Computed values

[r²SCAN+rVV10] C3H5ClN2O in P2_1/c: B0 = 18 GPa